DFT results

According to EV93, a 2D slab of HgSe$_{2}$Sn (double layer, interlayer rotation 180°, Se at the Sn top site) (remark: doubtful) has a VBM depth below vacuum of 3.65 eV. At the PBEsol+D3(BJ) level, Ca$_{2}$N$_{3}$P (space group Cmc2$_{1}$) shows a harmonic mean of the directional hole effective masses of 1.690 m_e. According to MS0, Hf2OsIn3 (space group P63/mmc) has a ΔE$_{f}$ of -0.02 eV/atom. At the HSE06 level, AsInSZn (space group R3m) shows a lattice parameter a of 4.125 Å, a c-axis lattice parameter of 19.95 Å, a mass per unit volume of 4.864 g/cm³, a mean nearest-neighbour (NN) spacing of 2.479 Å and an average nearest-neighbor distance around S (CN = 4) of 2.504 Å. At the HSE06 level, CoNiPd$_{4}$ (space group P4/nmm) (remark: doubtful: it includes the strain energy of another functional's geometry) shows a ΔE$_{f}$ of -0.27 eV/atom. According to r²SCAN+D3(BJ), Pt2TeSeS2 (space group P3m1) (2 + 2 superlattice) has a mass per unit volume of 9.062 g/cm³, a mean nearest-neighbour (NN) spacing of 2.489 Å, a lattice parameter a of 3.731 Å, a c-axis lattice parameter of 20.09 Å, an average nearest-neighbor distance around Se (CN = 3) of 2.504 Å and an average nearest-neighbor distance around Te (CN = 3) of 2.606 Å. At the PBEsol level, Co$_{2}$FeGa$_{2}$Ir$_{2}$Zn (space group P4/mmm) (m/n superlattice, m = 2, n = 2) shows a mass per unit volume of 12.77 g/cm³, a mean nearest-neighbour (NN) spacing of 2.495 Å, a lattice parameter a of 4.135 Å, a c-axis lattice parameter of 11.61 Å, an average nearest-neighbor distance around Ir (CN = 8) of 2.589 Å and an average nearest-neighbor distance around Co (CN = 8) of 2.466 Å. At the PBEsol level, iron dinitride (FeN$_{2}$) (space group Pnnm) shows a ΔE$_{f}$ of -0.07 eV/atom. At the TM level, As$_{4}$Ba$_{2}$CrNi$_{2}$W (space group C222) (m/n superlattice, m = 1, n = 1) shows a net magnetic moment μ of 0.36 μB/atom. According to r²SCAN, AgCdRbSe$_{2}$ (space group I-4m2) has a CBM effective mass of 0.18 m_e. At the r²SCAN level, ordered HfTa$_{0.5}$Nb$_{0.5}$Si (space group Pma2) (m/n superlattice, m = 2, n = 2) shows a cell volume per atom of 17.2 Å^3/atom. At the r²SCAN level, NbNi$_{3}$Ta (space group P4mm) (m/n superlattice, m = 1, n = 1) shows a mass per unit volume of 11.06 g/cm³, a mean nearest-neighbour (NN) spacing of 2.580 Å, a lattice parameter a of 3.152 Å, a c-axis lattice parameter of 13.60 Å, an average nearest-neighbor distance around Ta (CN = 10) of 2.675 Å and an average nearest-neighbor distance around Nb (CN = 10) of 2.678 Å. At the BEEF-vdW level, NbPtSi (space group Pnma) (remark: doubtful: it includes the strain energy of another functional's geometry) shows a ΔE$_{f}$ of -0.77 eV/atom. At the OFR2 level, Al$_{2}$MgY$_{3}$ (space group P4/mmm) shows an electronic DOS in a window of about ±0.4 eV centered on the Fermi energy of 0.588 states/eV per atom. At the SevenNet-0 (machine-learned potential) level, CoGa$_{2}$Sc$_{4}$Zn (space group R-3m) shows a ΔE$_{f}$ of -0.52 eV/atom. At the PBEsol level, CHf$_{2}$N$_{2}$Zr$_{2}$ (space group I-4m2) (m/n superlattice, m = 1, n = 1) shows a ΔE$_{f}$ of -1.39 eV/atom.